compound & symmetry & case & method & remark & result \\
\hline
ScZrGa & I4mm & lattice fixed to that of ScZrAl & AM05 & - & density of states within about 0.2 eV of the Fermi level 0.860 states/eV per atom; mean Fermi velocity 2.909 10⁵ m/s \\
LaPdGaN & P4/nmm & - & DFT-LDA & - & density of states within about 0.2 eV of the Fermi level 0.312 states/eV per atom \\
TaRuCo & P6_3/mmc & -3% axial strain in the [0001] direction & MS2 & - & density of states within about 0.2 eV of the Fermi level 0.588 states/eV per atom \\
ZrTaSe2Te2 & P3m1 & - & rVV10 & - & density of states within about 0.2 eV of the Fermi level 0.568 states/eV per atom; shear modulus (Hill average) 21.37 GPa; Young's modulus (Hill average) 53.18 GPa; elastic constant C11 88.17 GPa; elastic constant C12 21.81 GPa; elastic constant C13 15.14 GPa \\
TiHfNiAu & P4mm & - & r2SCAN-L & - & density of states within about 0.2 eV of the Fermi level 0.659 states/eV per atom; mean Fermi velocity 3.266 10⁵ m/s \\
TaSb2 & P4/nmm & - & vdW-DF-cx & - & density of states within about 0.2 eV of the Fermi level 0.576 states/eV per atom \\
MnAgGa & P6_3/mmc & - & MS-PBEl & - & density of states within about 0.2 eV of the Fermi level 0.467 states/eV per atom; spin polarisation near the Fermi level -52.51 %; largest spin moment on one atom 3.756 μB \\
ZrGeS3Te & P3m1 & - & rVV10 & - & density of states within about 0.2 eV of the Fermi level 0.219 states/eV per atom; shear modulus (Hill average) 15.13 GPa; Young's modulus (Hill average) 39.74 GPa; elastic constant C11 87.12 GPa; elastic constant C12 36.59 GPa; elastic constant C13 15.28 GPa \\
NiRhAl2 & I-4m2 & - & rVV10 & - & density of states within about 0.2 eV of the Fermi level 0.525 states/eV per atom; mean Fermi velocity 4.460 10⁵ m/s \\
ZrNb2Mo3 & P4/mmm & - & DFT (PBEsol) & - & density of states within about 0.2 eV of the Fermi level 0.986 states/eV per atom; shear modulus (Hill average) 54.71 GPa; Young's modulus (Hill average) 150.5 GPa; elastic constant C11 327.5 GPa; elastic constant C12 154.7 GPa; elastic constant C13 136.6 GPa \\
MoV2S6 & R-3 & +1.6% uniaxial strain along [11-20] & optB88-vdW & - & density of states within about 0.2 eV of the Fermi level 0.673 states/eV per atom \\
YScSe2 & P4/mmm & - & HSE06 hybrid DFT & - & density of states within about 0.2 eV of the Fermi level 0.479 states/eV per atom; mean Fermi velocity 7.716 10⁵ m/s; shear modulus (Hill average) 35.07 GPa; Young's modulus (Hill average) 92.66 GPa; elastic constant C11 132.5 GPa; elastic constant C12 100.8 GPa \\
BaGa3Si & I4mm & - & rev-vdW-DF2 & - & density of states within about 0.2 eV of the Fermi level 0.222 states/eV per atom \\
Rh4Pt & I4/m & on the lattice of Rh4Ni & r2SCAN+rVV10 & - & density of states within about 0.2 eV of the Fermi level 1.209 states/eV per atom \\
Mo6RhCu & Pm-3 & - & BLYP & - & density of states within about 0.2 eV of the Fermi level 1.060 states/eV per atom \\
Mg2Au3Sb & P-3m1 & lattice fixed to that of Mg2Ir3Sb & DFT (PBEsol) & - & density of states within about 0.2 eV of the Fermi level 0.282 states/eV per atom; Drude plasma energy (mean over directions) 6.163 eV; Drude plasma energy (in the basal plane) 5.987 eV; Drude plasma energy (along c) 6.501 eV; resistivity times mean free path, ρλ (mean over directions) 12.01 10⁻¹⁶ Ω m²; resistivity times mean free path, ρλ (in the basal plane) 12.36 10⁻¹⁶ Ω m² \\
La4Mg3Ga & R-3m & +3% [1-100] uniaxial strain, lateral dimensions fixed & HSEsol & - & density of states within about 0.2 eV of the Fermi level 0.895 states/eV per atom; energy relative to the unstrained cell 6.382 meV/atom; uniaxial stress, positive in tension 2.235 GPa \\
NbWSSe3 & P3m1 & at 8 GPa & rVV10 & - & density of states within about 0.2 eV of the Fermi level 0.479 states/eV per atom \\
TiTaAgAl & Pmmm & - & DFT (PBEsol) & doubtful: it relaxed to a cell whose proportions differ from the given one's by over 8% & density of states within about 0.2 eV of the Fermi level 0.925 states/eV per atom; mean Fermi velocity 3.763 10⁵ m/s; shear modulus (Hill average) 42.13 GPa; Young's modulus (Hill average) 115.4 GPa; Drude plasma energy (mean over directions) 5.079 eV; resistivity times mean free path, ρλ (mean over directions) 8.340 10⁻¹⁶ Ω m² \\
BaCa2Mg & P4/mmm & - & vdW-DF-cx & - & density of states within about 0.2 eV of the Fermi level 1.367 states/eV per atom; mean Fermi velocity 2.561 10⁵ m/s \\
LaAg2Al & Fm-3m & - & HSE06 hybrid DFT & - & density of states within about 0.2 eV of the Fermi level 0.341 states/eV per atom; mean Fermi velocity 6.526 10⁵ m/s \\
SmIrPt & Imma & - & HSE06 hybrid DFT & - & density of states within about 0.2 eV of the Fermi level 0.761 states/eV per atom; spin polarisation near the Fermi level 35.12 %; largest spin moment on one atom 5.235 μB \\
Pt2PdAl & Fmmm & - & r2SCAN meta-GGA & - & density of states within about 0.2 eV of the Fermi level 0.507 states/eV per atom \\
LaNiGa & P-6m2 & - & optB86b-vdW & - & density of states within about 0.2 eV of the Fermi level 0.818 states/eV per atom; mean Fermi velocity 4.046 10⁵ m/s \\
Ca2Au & Cmce & -0.5% axial strain in the [100] direction & BLYP & - & density of states within about 0.2 eV of the Fermi level 0.833 states/eV per atom \\
CaMgLaWO6 & Cm & - & r2SCAN meta-GGA & - & density of states within about 0.2 eV of the Fermi level 0.392 states/eV per atom \\
BaAu2Sn2 & I4/mmm & - & HSE06 hybrid DFT & - & density of states within about 0.2 eV of the Fermi level 0.385 states/eV per atom \\
Mo2Pd5Ir & Amm2 & +1.12% shear strain between [100] and [001] & r2SCAN+SOC & - & density of states within about 0.2 eV of the Fermi level 0.725 states/eV per atom; energy relative to the unstrained cell 0.434 meV/atom; shear stress 0.843 GPa \\
RhPd5 & P4/mmm & -3% biaxial strain in the (100) plane & HSE06 hybrid DFT & - & density of states within about 0.2 eV of the Fermi level 1.009 states/eV per atom; energy relative to the unstrained cell 19.75 meV/atom; mean in-plane stress, positive in tension -6.228 GPa \\
MnAu2Ga & Fm-3m & - & DFT-LDA & - & density of states within about 0.2 eV of the Fermi level 0.433 states/eV per atom; mean Fermi velocity 7.416 10⁵ m/s; spin polarisation near the Fermi level -17.28 %; largest spin moment on one atom 3.679 μB \\
Zr3Mg & Pmmm & on the lattice of Zr3Zn & HSE06 hybrid DFT & - & density of states within about 0.2 eV of the Fermi level 0.742 states/eV per atom \\
PtAg5 & P4/mmm & - & rSCAN & - & density of states within about 0.2 eV of the Fermi level 0.310 states/eV per atom \\